Simulation summary

SbSeI (Pnma) (+2.25% biaxial strain parallel to (001), zero out-of-plane strain) was studied in r2SCAN+D3(BJ), where its average nearest-neighbor distance ⟨d_NN⟩ equals 2.789 Å, its minimum first-shell coordination distance d_min of Se equals 2.612 Å and its maximum first-shell bond length around selenium equals 2.830 Å.
ordered Sc0.6Al0.4N (I-4m2) (lattice fixed to that of Sc3Ga2N5) was studied in HSE, where its average nearest-neighbor distance ⟨d_NN⟩ equals 2.032 Å and its average distance from the Al site to its 4 nearest neighbors equals 1.956 Å.
Within r²SCAN, Ba3AlO4F (I4/mcm) (on the lattice of Sr3AlO4F) is found to have an average nearest-neighbor distance ⟨d_NN⟩ of 2.116 Å and a first-shell ⟨d⟩ at the Ba site of 2.689 Å.
ZrPd2Sb (P63/mmc) (lattice fixed to that of ZrNi2Sb) was studied in r²SCAN, where its average nearest-neighbor distance ⟨d_NN⟩ equals 2.595 Å and its average distance from the Pd site to its 11 nearest neighbors equals 2.723 Å.
Within r²SCAN, Cu2ZnIn2Se5 (Cm) (lattice fixed to that of Cu2CdIn2Se5) is found to have an average nearest-neighbor distance ⟨d_NN⟩ of 2.495 Å and an average distance from the Zn site to its 4 nearest neighbors of 2.516 Å.
Within GGA-PBEsol, LiTiIrSn (F-43m) (lattice fixed to that of LiHfIrSn) is found to have an average nearest-neighbor distance ⟨d_NN⟩ of 2.765 Å and an average distance from the Ti site to its 8 nearest neighbors of 2.765 Å.
Zr2MoSi2 (P4/mbm) (shear strain of +1.8% between the [110] and [001] directions) was studied in r²SCAN, where its average nearest-neighbor distance ⟨d_NN⟩ equals 2.559 Å, its minimum first-shell coordination distance d_min of Si equals 2.417 Å and its maximum first-shell bond length around silicon equals 2.817 Å.
Within r²SCAN, Ba2Zn2GeSn (P-6m2) (+3% axial strain along [0001] at fixed cross-section) is found to have an average nearest-neighbor distance ⟨d_NN⟩ of 2.953 Å, a minimum first-shell coordination distance d_min of Zn of 2.633 Å and a maximum first-shell bond length around zinc of 2.633 Å.